Q: What does SevenNet-0 (machine-learned potential) give for Ge₄N₄OS in Cm?
A: The volume per atom is 15 Å^3/atom.